According to rev-vdW-DF2, CCHCHCHCCH2CH2CO adsorbed on Rh(211) has a shortest C–Rh bond length between adsorbate and surface of 1.96 angstrom, a shortest O–Rh bond length between adsorbate and surface of 2.13 angstrom, a max. C-C bond length (adsorbate) of 1.53 angstrom and a C–O bond distance in the adsorbate of 1.25 angstrom.
At the rev-vdW-DF2 level, CH3C(CH)CH/RhAl(110) with mixed Al/Rh termination shows a shortest C–Rh bond length between adsorbate and surface of 2.08 angstrom, a shortest C–Al bond length between adsorbate and surface of 2.00 angstrom, a maximum C–H bond distance in the adsorbate of 1.12 angstrom and a max. C-C bond length (adsorbate) of 1.51 angstrom.